Compound & Theory & Lattice constant a [Å] & Lattice constant c [Å] & Density [g/cm³] & Mean distance to the nearest neighbour [Å] & Shortest distance between two atoms [Å] & experimental value \\
\hline
sellaite (magnesium fluoride) & PBE & 4.684 & 3.084 & 3.057 & 2.010 & 2.010 & a = 4.64, c = 3.06 Å (rutile), density = 3.148 g/cm³ (theoretical density) \\